Calculated properties

We ran r2SCAN meta-GGA on MnNiIr₂ (I4̄m2) and found that its incompressibility is 254 GPa.